Simulation summary

gaseous Si(NMe2)4 (name: tetrakis(dimethylamino)silane) was studied in binary-encounter-Bethe (BEB) theory on Hartree-Fock orbitals with an ωB97M-V threshold (remark: this method missed its lab check), where its peak total electron-impact ionisation cross-section equals 33.5 Å².